Calculated properties

r2SCAN+rVV10 gives C6H8N10 (P21/c) an energy separation ΔE to the next valence band of 0.00 eV.
r2SCAN+rVV10 gives C14H10N2O2 (P-1, no. 2) an energy separation ΔE to the next valence band of 0.32 eV.
r2SCAN+rVV10 gives NaGeP (R3m, no. 160) an energy separation ΔE to the next valence band of 0.62 eV.
r2SCAN+rVV10 gives CsRbSr2As2 (P4mm) an energy separation ΔE to the next valence band of 0.11 eV.
DFT-r2SCAN gives ordered Ba0.75Ca0.25O (Amm2, no. 38) an energy separation ΔE to the next valence band of 0.02 eV.
DFT-r2SCAN gives PaK2F7 (C2/c, no. 15) an energy separation ΔE to the next valence band of 0.00 eV.
DFT-r2SCAN predicts that CaSe2 (I4/mcm, no. 140) has an energy separation ΔE to the next valence band of 1.28 eV.
r2SCAN+rVV10 gives C15H8O4 (P-1, no. 2) an energy separation ΔE to the next valence band of 0.25 eV.